DFT results

crystal & symmetry & case & method & remark & result \\
\hline
amorphous SiO2 with 4.1 OH per nm² & - & reaction O-H* + Ru(EtCp)2 → O-Ru(EtCp)* + EtCpH (Ru(EtCp)2 = bis(ethylcyclopentadienyl)ruthenium) at a full inhibitor layer of butanoic acid (bound by nPrCOOH + OH* → C4H7O2* + H2O; 3.4 per nm²), less one molecule per cell,, 1.45 nm² cell & optB88-vdW//r2SCAN+rVV10 & not checked against measurements; one patch of a glass that a learned potential made; the slab has a lower form & ΔE_rxn (separated reactants → adsorbed products) -0.04 eV \\
β-Si3N4(0001) with mixed OH/NH termination (6.0 and 6.0 groups per nm², respectively) & - & reaction O-H* + HfCl4 → O-HfCl3* + HCl at a full inhibitor layer of bis(dimethylamino)dimethylsilane (bound by SiMe2(NMe2)2 + H* → SiC4H12N* + C2H7N; 2.0 per nm²), less one molecule per cell,, 1.50 nm² periodic slab, gas held at 10 Pa & transition-state theory on HSE06-D3(BJ)//r2SCAN+rVV10 & not checked against measurements; from a constrained structure, not a true saddle; the slab has a lower form; with estimated vibrations & Arrhenius activation energy of the surface reaction starting from the adsorbed state at 250 °C 1.57 eV; lg(k/s⁻¹) for the reaction starting from the adsorbed state, 250 °C -2.0; log10 of the fraction of impinging molecules that react at 250 °C -2.3 \\
near-interfacial H_i defect in an a-Hf0.5Zr0.5O2/a-SiO2 stack & - & within amorphous Hf0.5Zr0.5O2, 4.5 Å off interface 1, attached to 1 O in charge state q = +2, to 1 Hf and 1 Zr in charge state q = -2 & TASK & one site in one model; a metastable level in HSE06; the H stays a proton, with its electrons on the stack's own atoms; its depth differs with its charge; the same calculation in HSE06 missed its lab check & 0/-1 trap level above the valence band edge of amorphous Hf0.5Zr0.5O2 1.97 eV \\
low-density amorphous InGaZnO4 (4.75 g/cm³) & - & O atom (bonded to 2 In and 1 Ga at 1.85 to 2.11 Å), quenched, defect-free, sample ID 5 & HSE06 on r2SCAN geometries & such values missed their lab check; a learned potential made the glass & C_Q(¹⁷O) 5.68 MHz \\
monoclinic HfO2 & P21/c & interstitial H, net spin 0 μB at charge +1 and 1 μB at charge 0, in a metastable form at charge 0 & r²SCAN & one charge is never the lowest (negative U); one charge would lose its carrier to a band; from an extrapolated curve; such values missed their lab check & Franck–Condon relaxation energy in charge state 0 after a vertical transition from charge state +1 0.59 eV; Huang–Rhys factor in charge state 0, starting from the geometry of charge state +1 18 \\
ZrO2 & Pca21 & boron at an interstitial site & r²SCAN & - & minimum B–O interatomic distance in charge state +3 1.37 Å; minimum B–O interatomic distance in charge state -1 1.47 Å \\
adsorbed CF3CHO on Ir(111) & - & - & detailed balance with unit sticking on r2SCAN+rVV10//rev-vdW-DF2 & the same calculation in rev-vdW-DF2 missed its lab check on binding energies & log10 of the desorption rate constant in s⁻¹ at 200 °C 3.2; log10 of the desorption rate constant in s⁻¹ at 300 °C 5.8; log10 of the desorption rate constant in s⁻¹ at 400 °C 7.6 \\
bond scission of adsorbed PF2 that gives PF* and F* on ruthenium (0001) & - & - & harmonic transition-state theory on optB88-vdW//rev-vdW-DF2 & the same calculation in rev-vdW-DF2 missed its lab check on barriers & log10 of the forward rate constant in s⁻¹ at 200 °C 6.5; log10 of the forward rate constant in s⁻¹ at 300 °C 7.7; log10 of the forward rate constant in s⁻¹ at 400 °C 8.5; log10 of the reverse rate constant in s⁻¹ at 300 °C, per site at unit coverages 5.6 \\